{"formula": "Si", "sg": "Fd-3m", "case": "periodically ordered alloy containing 1 Ge_Si per 8 Si lattice sites, electrically neutral P-43m cell of Si7Ge, tensile test along [111], fully relaxed apart from the imposed strain", "xc": "r²SCAN", "transverse strain (along [1-10], at 1% tensile strain) [%]": -0.2, "transverse strain (along [1-10], at 2.5% tensile strain) [%]": -0.4, "transverse strain (along [1-10], at 5% tensile strain) [%]": -0.7, "transverse strain (along [1-10], at 7.5% tensile strain) [%]": -1.0, "transverse strain (along [1-10], at 10% tensile strain) [%]": -1.2, "transverse strain (along [1-10], at 12.5% tensile strain) [%]": -1.3}
{"formula": "InP", "sg": "F-43m", "case": "in tension along [211], other stresses relaxed", "xc": "r²SCAN", "transverse strain (perpendicular to the load and to [01-1], at 1% tensile strain) [%]": -0.2, "transverse strain (perpendicular to the load and to [01-1], at 2.5% tensile strain) [%]": -0.5, "transverse strain (perpendicular to the load and to [01-1], at 5% tensile strain) [%]": -1.0, "transverse strain (perpendicular to the load and to [01-1], at 7.5% tensile strain) [%]": -1.5, "transverse strain (perpendicular to the load and to [01-1], at 10% tensile strain) [%]": -2.1, "transverse strain (perpendicular to the load and to [01-1], at 12.5% tensile strain) [%]": -2.7}
{"formula": "GaAs", "sg": "F-43m", "case": "periodically ordered alloy containing 1 Al_Ga per 8 Ga lattice sites, electrically neutral F-43m cell of Ga7AlAs8, tensile test along [111], fully relaxed apart from the imposed strain", "xc": "r²SCAN", "transverse strain (along [1-10], at 1% tensile strain) [%]": -0.2, "transverse strain (along [1-10], at 2.5% tensile strain) [%]": -0.4, "transverse strain (along [1-10], at 5% tensile strain) [%]": -0.8, "transverse strain (along [1-10], at 7.5% tensile strain) [%]": -1.0, "transverse strain (along [1-10], at 10% tensile strain) [%]": -1.2, "transverse strain (along [1-10], at 12.5% tensile strain) [%]": -1.4}
{"formula": "CoSi2", "sg": "Fm-3m", "case": "fluorite-type structure, in tension along [221], other stresses relaxed", "xc": "r²SCAN", "transverse strain (perpendicular to the load and to [1-10], at 12.5% tensile strain) [%]": -4.4}
{"formula": "Cu", "sg": "Fm-3m", "case": "in tension along [210], other stresses relaxed", "xc": "r²SCAN", "transverse strain (perpendicular to the load and to [001], at 10% tensile strain) [%]": 3.0}
{"formula": "Ge", "sg": "Fd-3m", "case": "ordered alloy with B on 1 of 16 Ge sites, neutral Ge15B cell of symmetry F-43m, in tension along [111], other stresses relaxed", "xc": "r²SCAN", "transverse strain (perpendicular to the load and to [1-10], at 14.4% tensile strain) [%]": -1.6, "transverse strain (perpendicular to the load and to [1-10], at 15% tensile strain) [%]": -1.6, "transverse strain (perpendicular to the load and to [1-10], at 15.6% tensile strain) [%]": -1.6, "transverse strain (perpendicular to the load and to [1-10], at 16.2% tensile strain) [%]": -1.5, "transverse strain (perpendicular to the load and to [1-10], at 17.5% tensile strain) [%]": -1.6}
{"formula": "TaN", "sg": "P-6m2", "case": "WC-type crystal, [2-1-10] compressive loading, cell otherwise free to relax", "xc": "r²SCAN", "transverse strain (perpendicular to the load and to [0001], at 0.8% compressive strain) [%]": 0.2, "transverse strain (perpendicular to the load and to [0001], at 2% compressive strain) [%]": 0.6, "transverse strain (perpendicular to the load and to [0001], at 4% compressive strain) [%]": 1.1, "transverse strain (perpendicular to the load and to [0001], at 6% compressive strain) [%]": 1.4, "transverse strain (perpendicular to the load and to [0001], at 8% compressive strain) [%]": 2.0, "transverse strain (perpendicular to the load and to [0001], at 10% compressive strain) [%]": 2.4}
{"formula": "Mo", "sg": "Im-3m", "case": "stretched along [111] with all other stress components relaxed to a constant 8 GPa hydrostatic pressure, stress and strain in excess of their hydrostatic values", "xc": "r²SCAN", "transverse strain (perpendicular to the load and to [1-10], at 15% tensile strain) [%]": -4.4, "transverse strain (perpendicular to the load and to [1-10], at 17.5% tensile strain) [%]": -5.0, "transverse strain (perpendicular to the load and to [1-10], at 20% tensile strain) [%]": -5.5, "transverse strain (perpendicular to the load and to [1-10], at 22.5% tensile strain) [%]": -6.1, "transverse strain (perpendicular to the load and to [1-10], at 25% tensile strain) [%]": -6.8, "transverse strain (perpendicular to the load and to [1-10], at 27.5% tensile strain) [%]": -7.5}
{"formula": "Al", "sg": "Fm-3m", "case": "constant hydrostatic P = −2 GPa, tension ∥ [111], other σij relaxed, σ and ε referenced to the state under P alone", "xc": "r²SCAN", "transverse strain (perpendicular to the load and to [1-10], at 15% tensile strain) [%]": -2.5}
{"formula": "Si3N4", "sg": "P63/m", "case": "β-Si3N4-type structure, in compression along [0001], other stresses relaxed", "xc": "r²SCAN", "remark": "past the first instability in r2SCAN", "transverse strain (along [2-1-10], at 12% compressive strain) [%]": 2.0, "transverse strain (along [2-1-10], at 14% compressive strain) [%]": 2.3, "transverse strain (along [2-1-10], at 16% compressive strain) [%]": 2.6, "transverse strain (along [2-1-10], at 18% compressive strain) [%]": 2.9, "transverse strain (along [2-1-10], at 20% compressive strain) [%]": 3.0, "transverse strain (along [2-1-10], at 22% compressive strain) [%]": 3.4}
{"formula": "C", "sg": "Fd-3m", "case": "compressed along the [100] axis, cell otherwise free to relax", "xc": "r²SCAN", "transverse strain (perpendicular to the load and to [010], at 0.8% compressive strain) [%]": 0.1, "transverse strain (perpendicular to the load and to [010], at 2% compressive strain) [%]": 0.2, "transverse strain (perpendicular to the load and to [010], at 4% compressive strain) [%]": 0.5, "transverse strain (perpendicular to the load and to [010], at 6% compressive strain) [%]": 0.8, "transverse strain (perpendicular to the load and to [010], at 8% compressive strain) [%]": 1.2, "transverse strain (perpendicular to the load and to [010], at 10% compressive strain) [%]": 1.6}
{"formula": "AlN", "sg": "P63mc", "case": "wurtzite structure, in tension along [2-1-13], other stresses relaxed", "xc": "r²SCAN", "transverse strain (perpendicular to the load and to [01-10], at 26.2% tensile strain) [%]": -12.9}